r2SCAN+rVV10 predicts that a-Ge44Te50Se6 (remark: a learned potential made the glass; this method failed its lab check; its conductivities tend to be low) has a Allen-Feldman thermal conductivity (100 K) of 0.150 W/(m K), a Allen-Feldman thermal conductivity (150 K) of 0.156 W/(m K), a Allen-Feldman thermal conductivity (200 K) of 0.159 W/(m K), a Allen-Feldman thermal conductivity (250 K) of 0.160 W/(m K), a Allen-Feldman thermal conductivity (400 K) of 0.162 W/(m K) and a Allen-Feldman thermal conductivity (500 K) of 0.162 W/(m K).
r2SCAN with HSE06's shift gives amorphous 78.9TiO2·11.4Nb2O5·6.9SiO2·2.9La2O3 (remark: a learned potential made the glass) a calculated Tauc gap of 4.082 eV and a refractive index at 633 nm of 2.274.
DFT-r2SCAN gives amorphous Fe39B33Co28 (remark: a learned potential made the glass) a density of 7.42 g/cm³.
r2SCAN with HSE06's shift predicts that amorphous Si13Se87 (remark: a learned potential made the glass; this method failed a lab check: Tauc gap, between like materials) has a calculated Tauc gap of 1.569 eV.
r2SCAN+rVV10 gives amorphous 67.1SiO2·22B2O3·11ZrO2 (remark: a learned potential made the glass) a density of 2.30 g/cm³.
DFT-HSE06 predicts that carbon in an interstitial position (C_{i}) in a-La20Al20O60 (at.%) (remark: this method failed its lab check; a learned potential made the glass) has a standard deviation over sites of the transition level above valence band (-3/-4) of 0.33 eV, a standard deviation over sites of the transition level above valence band (+4/+2) of 0.34 eV, a standard deviation over sites of the transition level above valence band (+2/0) of 0.26 eV, a standard deviation over sites of the transition level above valence band (+1/-1) of 0.22 eV, a standard deviation over sites of the transition level above valence band (-1/-3) of 0.21 eV and a standard deviation over sites of the transition level above valence band (-2/-4) of 0.30 eV.
r2SCAN with HSE06's shift predicts that a-Sb51Te49 (remark: a learned potential made the glass) has a refractive index at 1550 nm of 5.429.
r2SCAN+rVV10 predicts that amorphous Zn64Sn31Ga5 oxide (remark: a learned potential made the glass) has a density of 6.11 g/cm³.